{"formula": "Co3Cr2Ni3", "sg": "Fmmm", "xc": "r2SCAN", "density of states within about 0.4 eV of the Fermi level [states/eV per atom]": 1.175, "spin polarisation near the Fermi level [%]": 26.12}
{"formula": "PdSb4Si2Ti8", "sg": "C2", "case": "neutral Pd-on-Si antisite defect (Pd_Si), 30-atom supercell", "xc": "PBEsol", "remark": "doubtful: it relaxed to a cell whose proportions differ from the given one's by over 8%", "density of states within about 0.4 eV of the Fermi level [states/eV per atom]": 0.919}
{"formula": "CoPd3Si4", "sg": "Pm", "case": "Au substituting for Co, 1 in 4", "xc": "WC", "density of states within about 0.4 eV of the Fermi level [states/eV per atom]": 0.285}
{"formula": "Ba7Ca", "sg": "Fm-3m", "case": "neutral Ba vacancy (next to 10 Ba and 2 Ca), 32-atom cell", "xc": "r2SCAN+SOC", "density of states within about 0.4 eV of the Fermi level [states/eV per atom]": 1.699}
{"formula": "Sc3AgIn2", "sg": "P-3m1", "xc": "PBEsol", "density of states within about 0.4 eV of the Fermi level [states/eV per atom]": 0.830, "shear modulus (Hill average) [GPa]": 28.61, "Young's modulus (Hill average) [GPa]": 76.74, "elastic constant C11 [GPa]": 142.1, "elastic constant C12 [GPa]": 59.69, "elastic constant C13 [GPa]": 40.68}
{"formula": "MgZr12Al3", "sg": "P4/mmm", "case": "In substituting for Al (site 2 of 2), 1 in 6", "xc": "r2SCAN+rVV10", "density of states within about 0.4 eV of the Fermi level [states/eV per atom]": 0.850}
{"formula": "CSiTi2 MAX phase", "case": "substitutional Ga impurity at the Si site (Ga_Si), 12.5% Ga doping", "xc": "HSE06", "density of states within about 0.4 eV of the Fermi level [states/eV per atom]": 0.289}
{"formula": "Ag3GaMg4", "sg": "P4/mmm", "case": "substitutional Cd impurity at the Ag site (Cd_Ag) (site 2 of 2), 1/12 substitution", "xc": "SOGGA11", "remark": "doubtful", "density of states within about 0.4 eV of the Fermi level [states/eV per atom]": 0.300}
{"formula": "purple plague (Al2Au)", "sg": "Fm-3m", "case": "substitutional Hf impurity at the Au site (Hf_Au), 25% Hf doping", "xc": "PBEsol", "remark": "doubtful: the k-mesh, or the interpolation on it, may be too coarse", "density of states within about 0.4 eV of the Fermi level [states/eV per atom]": 0.401}
{"formula": "CSi7Sn8", "sg": "P1", "case": "substitutional Co impurity at the Si site (Co_Si) (site 7 of 7), 1/14 substitution", "xc": "HSE06", "density of states within about 0.4 eV of the Fermi level [states/eV per atom]": 0.136}
{"formula": "NTa", "sg": "P-62m", "xc": "LDA", "density of states within about 0.4 eV of the Fermi level [states/eV per atom]": 0.121}
{"formula": "EuS2", "sg": "Immm", "xc": "r2SCAN", "density of states within about 0.4 eV of the Fermi level [states/eV per atom]": 1.097, "spin polarisation near the Fermi level [%]": 94.79, "largest spin moment on one atom [μB]": 6.159}